First-principles data

formula & case & method & remark & result \\
\hline
Ge(110) surface with its remaining dangling bonds terminated by H & reaction GeH4(g) → GeH3* + H* (dissociative adsorption) at two bonded surface atoms (bare Ge and bare Ge), 1.36 nm² supercell & HSE06-D3(BJ)//r2SCAN+rVV10 with a CCSD(T) cluster correction & not checked against measurements & adsorption energy before reaction (negative if bound) -0.35 eV; product energy referenced to the separated reactants -1.89 eV \\
(2×1) Si(100) with one chlorine atom chemisorbed on each atom of the surface dimers & etch step (*Si)2(*SiCl)SnCl + Cl2(g) → (*Si)(*SiCl)SnCl2 + *SiCl (Cl2 breaking the Sn-Si back bond; Sn in place of the reacting Si atom), cell area 1.18 nm² & r2SCAN+rVV10 & not checked against measurements & reactant adsorption energy (negative if bound) -0.22 eV; relative energy of the product (separated reactants = 0) -1.64 eV \\
H-covered Si(001)-2×1, with one C atom just under the site & reaction Ge2H6(g) + H* → GeH3* + GeH4(g) (exchange with a surface group; the molecule's Ge atom gives one of its own H atoms to the leaving group, and takes the surface's) at a surface Si atom, 2.36 nm² cell & r2SCAN+rVV10 & not checked against measurements & adsorption energy before reaction (negative if bound) -0.34 eV; reaction energy with both reactants and products at infinite separation -0.10 eV; ΔE$_{rxn}$ from the separated reactants to the adsorbed products, prior to desorption -0.26 eV; desorption energy of the gas-phase product 0.15 eV \\
α-cristobalite SiO2(101) with 4.9 single silanols per nm² & reaction O-Hf(C5H5)(NMe2)2* + MeOH → O-Hf(C5H5)(NMe2)(OMe)* + HNMe2 (co-reactant's ligand exchange; following O-H* + HfCp(NMe2)3 → O-Hf(C5H5)(NMe2)2* + HNMe2; the grafted Hf is bonded to one O of the surface), 1.63 nm² cell & r2SCAN+rVV10 & not checked against measurements & adsorption energy before reaction (negative if bound) -0.84 eV; reaction energy with both reactants and products at infinite separation -0.54 eV; reaction energy ΔE, separated reactants → separated products, at the most favorable site found -0.75 eV; ΔE$_{rxn}$ from the separated reactants to the adsorbed products, prior to desorption -0.78 eV; desorption energy of the gas-phase product 0.23 eV \\
Si$_{0.5}$Ge$_{0.5}$(100) (2×1) reconstruction with one H on each atom of the dimers & etch step (*Ge)2(*SiH)GeH + HCl(g) → (*Ge)2(*SiH)GeCl + H2(g) (HCl replacing H), 1.22 nm² supercell & rev-vdW-DF2//r2SCAN+rVV10 & not checked against measurements; one random arrangement of the alloy & adsorption energy before reaction (negative if bound) -0.18 eV; energy of the separated products relative to the separated reactants -0.73 eV; ΔE$_{rxn}$ (separated reactants → adsorbed products, before desorption) -0.78 eV; desorption energy of the volatile product 0.05 eV \\
bare amorphous Al$_2$O$_3$ surface & ligand transfer O* + Hacac → O-H* + acac*, which hands acac to a top Al atom (originally bonded to 3 O), 1.11 nm² supercell & r2SCAN+rVV10 & not checked against measurements; one patch of a glass that a learned potential made & adsorption energy before reaction (negative if bound) -1.84 eV; energy of reaction, separated reactants to product -2.78 eV; reaction energy (from the separated reactants to the product, in the surface's lowest form found) -3.17 eV \\
unmodified (001) face of monoclinic-phase HfO$_2$ & etch step *HfCl + HCl(g) → *HfCl-Cl + H (on 1 O) (HCl splitting its H-Cl bond; once the site has reacted with 1 HCl), 1.06 nm² supercell & rev-vdW-DF2//r2SCAN+rVV10 & not checked against measurements; the surface is metastable, as it has a lower form & adsorption energy before reaction (negative if bound) -0.22 eV; energy of reaction, separated reactants to product -0.88 eV \\
β-Si$_3$N$_4$(0001) functionalized with 6.0 NH$_2$ and 6.0 NH per square nanometer & reaction N-SiH2Cl* + NH2 → N-SiHCl* + NH3 (hydrogen abstraction by a radical; following N-H* + SiH2Cl2 → N-SiH2Cl* + HCl; the grafted Si is bonded to one NH of the surface), cell area 1.50 nm² & HSE06-D3(BJ)//r2SCAN+rVV10 with a CCSD(T) cluster correction & not checked against measurements; no other adsorption site was searched & reactant adsorption energy (negative if bound) -0.20 eV \\